Calculations on monoclinic (P21/c) ZrO2 with Y on 6.25% of the cation sites and compensating vacancies on 1.56% of the O sites (clamped to the polar phase's (001) plane at 0% biaxial strain, in its own lowest orientation, one quasi-random Zr30Y2O63 cell) with LDA (remark: not checked against measurements) yield a direction-averaged clamped-strain static permittivity of 18.9, an ε⊥ at constant strain (long axis ∥ film normal, twofold axis in the film plane) of 16.1, a ⟨ε∞⟩ of 5.21, a smallest principal value of εr^S (static) of 15.9, a second-largest principal static permittivity at constant strain of 19.9 and a largest principal static dielectric constant at fixed strain of 21.0.
With r2SCAN, we obtain for a N–Sn defect pair (N(i)–Sn(Ga)) in α-gallium(III) nitride (defect charge of 0) a Q_N (Bader, single atom at r = 2.9 Å from the defect centre) of -1.60 e, a Q_Ga (Bader, single atom at r = 3.0 Å from the defect centre) of 1.62 e, a Q_Ga (Bader, single atom at r = 3.1 Å from the defect centre) of 1.60 e, a Q_N (Bader, single atom at r = 3.1 Å from the defect centre) of -1.60 e, a Q_N (Bader, single atom at r = 3.2 Å from the defect centre) of -1.60 e and a Q_N (Bader, single atom at r = 3.4 Å from the defect centre) of -1.61 e.
With HSE06 on r2SCAN+rVV10 geometries, we obtain for defect-pyrochlore RbTaO3 (stress-free) (remark: not checked against measurements; the defect-pyrochlore cell's phonons weren't tested) a total energy referenced to the perovskite polymorph of -211.8 meV per formula unit.
Calculations on an I atom (bonded to Si of the surface) of reacted HfI4 (split into ClHfI3 (with Cl from the slab, with no bond to the surface) and I (on Si)) on Si(100)-(2×1):Cl with Cl–Si–Si–Cl dimers (at a coverage of 0.85/nm²) with HSE06 ΔSCF on r2SCAN+rVV10 geometries (remark: its lab check passed, but had no case like this; other products may be lower) yield an I 3d5/2 binding energy (referenced to the vacuum level of the adsorbate-free surface, calibrated to one measured line) of 625.05 eV.
With RPBE, we obtain for Mn on W's site in W in Im-3m (remark: a doubtful electronic state; the same calculation in PBEsol missed its lab check) a one third of the trace of the isotropic elastic dipole tensor, Tr(P)/3 (positive if the defect expands the lattice) of -5.3 eV.
With HSE06, we obtain for hexagonal dinickel phosphide in P-62m (r2SCAN-optimized geometry) a (ρ₀λ)_a, constant mean free path of 13.3 ×10⁻¹⁶ Ω m², a ρ₀λ product along c (constant mean free path approximation) of 15.6 ×10⁻¹⁶ Ω m² and a ρ0λ from the directionally averaged conductivity in the constant-mean-free-path approximation of 14.0 ×10⁻¹⁶ Ω m².
Calculations on Ti(N(CH3)2)2Cp adsorbed on Si-terminated TiSi(210) (axes b < c < a) with r2SCAN+rVV10//rev-vdW-DF2 (remark: the same calculation in rev-vdW-DF2 missed its lab check) yield a ΔE_form (ref. Ti(s), CH4(g), NH3(g), H2(g)) of 6.64 eV.
With transition-state theory on rev-vdW-DF2//r2SCAN+rVV10, we obtain for the reaction Hf(NMe2)4 → C8H23HfN4* + H* (by C-H scission; Hf(NMe2)4 = tetrakis(dimethylamido)hafnium) at a full inhibitor layer of acetylacetone (enol) (bound by Hacac → C5H7O2* + ½ H2; 2.5 per nm²) on clean (0001) surface of ruthenium (in-plane cell area 1.57 nm², pressure of the gas 10 Pa) (remark: not checked against measurements; the inhibitors move aside, over an unknown barrier; with estimated vibrations) a log k (base 10, k in s⁻¹) for the surface reaction from the adsorbed state at 250 °C of -0.6.
Calculations on an O vacancy with added NH near the interface of amorphous Al2O3 on amorphous InGaZnO4 (depth in a-InGaZnO4 = 2.4 Å, relative to interface 1) with r2SCAN (remark: one site in one model; not checked against measurements) yield an Eb (positive if bound) relative to an isolated NH radical at fixed charge +1 of 3.79 eV and an Eb (positive if bound) relative to an isolated NH radical at fixed charge 0 of 5.12 eV.
Calculations on the aqueous half-reaction [Co(OH)4(H2O)2]⁻ + H⁺ + e⁻ ⇌ [Co(OH)3(H2O)2]⁻ + H2O with ωB97M-V/SMD//B3LYP-D4 with 12 explicit outer waters (remark: the method's mean absolute error on like measurements is 0.19 V) yield a standard potential E° vs. SHE of 1.38 V.
Calculations on the aqueous oxidation of the Si-H bond of Si(OSiH3)(SiH3)2-H (a cluster model of silicon's native oxide) by peracetic acid (1 M etchant, +3 explicit H2O, multi-step oxidation) with ωB97M-V/SMD//B3LYP-D4 (remark: this method missed its lab check) yield a free energy of the pre-reaction complex with respect to the isolated reactants at 25 °C of 25.0 kJ mol⁻¹, a free energy of activation from the separated reactants to the first transition state at 25 °C (Si–O bond formation with 2 hydrogen transfers) of 64.9 kJ mol⁻¹, a G(adduct intermediate) − G(separated reactants) at 25 °C of 53.0 kJ mol⁻¹, a free energy of the second transition state (H–O bond forming, Si–H and O–O bonds breaking, hydrogen transfer) with respect to the isolated reactants at 25 °C of 106.0 kJ mol⁻¹ and a Gibbs free energy of the product complex relative to the separated reactants at 25 °C of -418.0 kJ mol⁻¹.
Calculations on tetragonal LaRuSi3 in I4mm (r2SCAN-optimized geometry) with HSE06 + Boltzmann transport with a constant mean free path (remark: not checked against measurements) yield a transverse orbital magnetoresistance ratio averaged over three axes for field times mean free path of 100 T nm of 0.51 %, a transverse orbital magnetoresistance ratio averaged over three axes for field times mean free path of 1000 T nm of 22 %, an orbital Δρ/ρ (B ∥ I, three-axis average, Bℓ = 100 T nm) of 0.15 % and an orbital Δρ/ρ (B ∥ I, three-axis average, Bℓ = 1000 T nm) of 5.5 %.
With scalar-relativistic PBE0, we obtain for an isolated neutral Zn–Ge atom pair (lowest-energy state found, with respect to the isolated atoms) (remark: not checked against measurements) an E_int at R = 0.25 Å of 9816.5 eV, an E_int at R = 0.3 Å of 6460.7 eV, an E_int at R = 0.35 Å of 4296.8 eV, an E_int at R = 0.4 Å of 2916.6 eV, an E_int at R = 0.45 Å of 2059.8 eV and an E_int at R = 0.5 Å of 1505.2 eV.
With ωB97M(2)//PBE0-D3(BJ), we obtain for the gas-phase reaction SnMe4 → SnMe3 + Me a BDE at 298 K of 298.9 kJ mol⁻¹.
With optB88-vdW//rev-vdW-DF2, we obtain for CH3CH2CH(ads) → CH3CH2C(ads) + H(ads) on TiN(100) with mixed N/Ti termination (remark: not checked against measurements) a reaction energy at infinite separation of the adsorbed species of 0.72 eV.
Calculations on polar orthorhombic (Pca21) ZrO2 with La on 3.12% of the cation sites and Ta on 3.12% of the cation sites (stress-free, one quasi-random Zr30LaTaO64 cell) with r2SCAN+rVV10 yield a crystal volume per cation-sublattice site of 34.20 Å^3 and an avg. polar displacement of anions vs. ideal fluorite lattice sites of 0.284 Å.